Simulation summary

As3Ca3Ga in Pnma; r2SCAN+rVV10; formation energy -1.21 eV/atom